Simulation summary

wurtzite AlN (P6₃mc), Sc-Ti pair (Sc_Al–Ti_Al), charge 0, spin 1/2, about Cs symmetry, nucleus: Ti with 4 N at 1.96 to 2.04 Å, part of the defect and with the most spin; hybrid DFT (HSE06) (remark: transition-metal guests' couplings missed their lab check; much of the isotropic part may be the PAW potential's error; the orbital term is left out, and may be large); smallest-magnitude principal value of the ⁴⁷Ti hyperfine tensor: 9.20 MHz; intermediate-magnitude principal value of the ⁴⁷Ti hyperfine tensor: 35.2 MHz; ⁴⁷Ti principal hyperfine coupling constant (largest in magnitude): 62.1 MHz; core spin-polarisation contribution to the ⁴⁷Ti Fermi contact term: 53.0 MHz